First-principles data

1. reaction Ru(dmbd)(CO)3* → Ru(dmbd)(CO)2* + CO* on Ru(0001) precovered with 3.8 NH per nm², 1.59 nm² cell, dmbd: 2,3-dimethylbutadiene: optB88-vdW//rev-vdW-DF2 (remark: the same calculation in rev-vdW-DF2 missed its lab check on clean surfaces' barriers) forward activation barrier from the adsorbed reactant 0.24 eV, apparent activation energy relative to the gas-phase reactant -2.75 eV